{"compound": "GaCl2I", "space_group": "No. 2", "system": "P = 1 GPa", "method": "r2SCAN+D3(BJ)", "lowest optical phonon at the zone centre (negative if imaginary) [cm⁻¹]": 40.41}
{"compound": "ordered CaSn0.5Ge0.5Te2", "space_group": "No. 10", "method": "r2SCAN meta-GGA", "lowest optical phonon at the zone centre (negative if imaginary) [cm⁻¹]": -28.40}
{"compound": "Pb3Sn2SeTe4", "space_group": "I4mm", "system": "at 1.5 GPa", "method": "r2SCAN meta-GGA", "lowest optical phonon at the zone centre (negative if imaginary) [cm⁻¹]": -33.26}
{"compound": "CsNa2TlCl4", "space_group": "No. 10", "method": "DFT (PBEsol)", "lowest optical phonon at the zone centre (negative if imaginary) [cm⁻¹]": 32.05, "mean electronic relative permittivity": 3.083, "long-wavelength refractive index (mean over directions)": 1.756}
{"compound": "CuPd2In", "space_group": "No. 225", "system": "in the HfPd2In lattice", "method": "optB88-vdW", "lowest optical phonon at the zone centre (negative if imaginary) [cm⁻¹]": 78.00}
{"compound": "CdIn2SiO6", "space_group": "No. 148", "method": "HSE06 hybrid DFT", "lowest optical phonon at the zone centre (negative if imaginary) [cm⁻¹]": 99.38}
{"compound": "NbNi6Ge", "space_group": "No. 187", "method": "SevenNet-l3i5 (machine-learned potential)", "lowest optical phonon at the zone centre (negative if imaginary) [cm⁻¹]": 96.62}
{"compound": "PtAgCu", "space_group": "I4mm", "method": "PET-OMAD-S (machine-learned potential)", "lowest optical phonon at the zone centre (negative if imaginary) [cm⁻¹]": 101.5}
{"compound": "SrO2", "space_group": "Pa-3", "method": "r2SCAN+D3(BJ)", "lowest optical phonon at the zone centre (negative if imaginary) [cm⁻¹]": 73.02, "mean electronic relative permittivity": 2.974, "long-wavelength refractive index (mean over directions)": 1.724, "birefringence (extraordinary less ordinary index)": 0.000}
{"compound": "MnRh2Ga", "space_group": "Fm-3m", "system": "-0.75% uniaxial strain along [001]", "method": "DFT (PBEsol)", "lowest optical phonon at the zone centre (negative if imaginary) [cm⁻¹]": 188.9}
{"compound": "H2InBr5", "space_group": "No. 1", "system": "in the H2GaBr5 lattice", "method": "r2SCAN+D3(BJ)", "lowest optical phonon at the zone centre (negative if imaginary) [cm⁻¹]": 33.01}
{"compound": "ordered In0.125Ga0.75Al0.125N", "space_group": "No. 111", "method": "r2SCAN meta-GGA", "lowest optical phonon at the zone centre (negative if imaginary) [cm⁻¹]": 128.4, "mean lattice thermal conductivity at 300 K [W/(m K)]": 71.28, "lattice thermal conductivity across the c axis at 300 K [W/(m K)]": 75.18, "lattice thermal conductivity along the c axis at 300 K [W/(m K)]": 63.50, "mean lattice thermal conductivity at 300 K with a single isotope of each element [W/(m K)]": 75.20}
{"compound": "Cs2POF5", "space_group": "No. 107", "method": "r2SCAN meta-GGA", "lowest optical phonon at the zone centre (negative if imaginary) [cm⁻¹]": 61.61, "mean electronic relative permittivity": 2.050, "long-wavelength refractive index (mean over directions)": 1.432, "birefringence (extraordinary less ordinary index)": -0.003}
{"compound": "γ′-trinickel aluminide", "system": "biaxially strained by +1.2% in the (110) plane", "method": "EAM (force field)", "lowest optical phonon at the zone centre (negative if imaginary) [cm⁻¹]": 209.9}
{"compound": "MgBe4S2Se3", "space_group": "No. 160", "method": "r2SCAN meta-GGA", "lowest optical phonon at the zone centre (negative if imaginary) [cm⁻¹]": 56.04, "mean electronic relative permittivity": 5.068, "long-wavelength refractive index (mean over directions)": 2.251, "birefringence (extraordinary less ordinary index)": -0.016}
{"compound": "TeAsBr", "space_group": "P3m1", "system": "on the lattice of TeAsCl", "method": "BEEF-vdW", "lowest optical phonon at the zone centre (negative if imaginary) [cm⁻¹]": 70.88}
{"compound": "SnPb5Te6", "space_group": "No. 162", "method": "GFN1-xTB (tight binding)", "lowest optical phonon at the zone centre (negative if imaginary) [cm⁻¹]": 47.52}
{"compound": "ordered HgS0.75Te0.25", "space_group": "No. 160", "method": "PET-OMAD-S (machine-learned potential)", "lowest optical phonon at the zone centre (negative if imaginary) [cm⁻¹]": 15.20}
{"compound": "NiCu2", "space_group": "No. 164", "system": "ε_[11-20] = +2.25%, uniaxial", "method": "DFT-LDA", "lowest optical phonon at the zone centre (negative if imaginary) [cm⁻¹]": 108.6}
{"compound": "MgY2B6", "space_group": "No. 191", "method": "PET-MAD-S 1.6 (machine-learned potential)", "lowest optical phonon at the zone centre (negative if imaginary) [cm⁻¹]": 165.8}
{"compound": "Ta2W2Cu", "space_group": "I4/mmm", "method": "r2SCAN meta-GGA", "lowest optical phonon at the zone centre (negative if imaginary) [cm⁻¹]": 100.9}
{"compound": "W6PtAl", "space_group": "Pm-3", "method": "DFT (PBEsol)", "lowest optical phonon at the zone centre (negative if imaginary) [cm⁻¹]": 106.3, "electron-phonon coupling constant λ": 0.287, "electrons' mean free path at 300 K [nm]": 7.179}
{"compound": "LiO8", "space_group": "No. 8", "method": "DFT (PBEsol)", "lowest optical phonon at the zone centre (negative if imaginary) [cm⁻¹]": -44.75}
{"compound": "Ir2InPb", "space_group": "P4/mmm", "method": "MACE-MPA-0 (machine-learned potential)", "lowest optical phonon at the zone centre (negative if imaginary) [cm⁻¹]": 49.43}
{"compound": "orthorhombic tungsten phosphide", "system": "biaxially strained by +1.5% in the (001) plane", "method": "HSE06 hybrid DFT", "lowest optical phonon at the zone centre (negative if imaginary) [cm⁻¹]": 126.3}
{"compound": "LaBiAl2O6", "space_group": "No. 146", "method": "r2SCAN meta-GGA", "lowest optical phonon at the zone centre (negative if imaginary) [cm⁻¹]": 80.47}
{"compound": "Pd3Ag3Sn2", "space_group": "No. 187", "method": "DFT (PBEsol)", "lowest optical phonon at the zone centre (negative if imaginary) [cm⁻¹]": 35.94, "resistivity from phonons at 300 K (in the basal plane) [μΩ cm]": 19.06, "resistivity from phonons at 300 K (along c) [μΩ cm]": 10.02, "electron-phonon coupling constant λ": 0.323, "electrons' mean free path at 300 K [nm]": 8.934}
{"compound": "Lu2ZnTiO6", "space_group": "No. 148", "system": "in the La2ZnTiO6 lattice", "method": "DFT (PBEsol)", "lowest optical phonon at the zone centre (negative if imaginary) [cm⁻¹]": 105.5, "mean electronic relative permittivity": 5.283, "long-wavelength refractive index (mean over directions)": 2.299, "birefringence (extraordinary less ordinary index)": 0.017}
{"compound": "CdBe3STe3", "space_group": "No. 160", "method": "PET-MAD-S 1.6 (machine-learned potential)", "lowest optical phonon at the zone centre (negative if imaginary) [cm⁻¹]": 70.55}
{"compound": "ZrPd3Au2", "space_group": "Cmmm", "method": "SevenNet-l3i5 (machine-learned potential)", "lowest optical phonon at the zone centre (negative if imaginary) [cm⁻¹]": 72.98}
{"compound": "WPtCu", "space_group": "No. 129", "method": "WC", "lowest optical phonon at the zone centre (negative if imaginary) [cm⁻¹]": 58.32}
{"compound": "MgSn2S2Se", "space_group": "No. 139", "method": "DFT (PBEsol)", "lowest optical phonon at the zone centre (negative if imaginary) [cm⁻¹]": 30.61, "onset of strong absorption (10 per μm) [eV]": 1.290, "reflectance at 589 nm [%]": 48.96, "refractive index at 589 nm": 4.766, "extinction coefficient at 589 nm": 2.026, "refractive index at 193 nm": 1.502}